DFT results

formula; system; method; Wiberg bond order between the central Hf and the leaving O; partial charge on the central Hf from IAO population analysis [e]; partial charge on the leaving oxygen from intrinsic atomic orbital analysis [e]; bond order (Wiberg) of the new Hf–F linkage
first intermediate in the cleavage of the Hf–O bond of the HfO2 cluster model Hf(OH)3-OHf(OH)3 by HF2⁻ in water; "4 further explicit waters, etchant at 1 mol/L, a path on which the metal first binds the new group; at this point: with the bond whole and a new group other than water on the metal"; ωB97M-V/SMD//B3LYP-D4; 0.50; 1.78; -0.82; 0.66